First-principles data

Q: What does PBE give for TaVSe₅ [C2/m]?
A: The enthalpy of formation is -0.33 eV per atom.

Q: What does r²SCAN give for 3C-SiC [F-43m] (remark: doubtful: it includes the strain energy of another functional's geometry)?
A: The enthalpy of formation is -0.36 eV per atom.
As measured, SiC (F-43m) has a formation enthalpy of -65.3 kJ/mol, or -0.338 eV/atom (β, cubic, 298 K).